First-principles data

Calculations on Al2B6N5P3 in P3m1 (+2% uniaxial strain along [1-100]) with DFT (PBEsol) yield a volume per atom of 9.3 Å3/atom.